Computed values

Task: estimate the r2SCAN meta-GGA result for NaLi3Hf2S6 (C2/m) (no spin).
Answer: theoretical least direct gap 2.74 eV